r²SCAN+rVV10 run on Y4Ni2InSn4 (space group P-1) finished: DOS near EF (about ±0.4 eV) = 0.434 states/eV per atom
HSE run on W₃NbSe₆Te₂ (space group P3m1), W_Te× (site 2 of 2), cell size N_atoms = 36 finished: DOS near EF (about ±0.4 eV) = 0.244 states/eV per atom
r²SCAN run on SnGeSi₁₄C₄ (space group Pm) finished: DOS near EF (about ±0.4 eV) = 0.061 states/eV per atom, ΔH_mix relative to GeSi₇C₂ (R3m) and SnSi₇C₂ (R3m) = -2.038 meV per atom
GGA-PBEsol run on intermetallic Ti₂In (space group I4/mmm), Mn_Ti, substitution level 1/18 finished: DOS near EF (about ±0.4 eV) = 0.987 states/eV per atom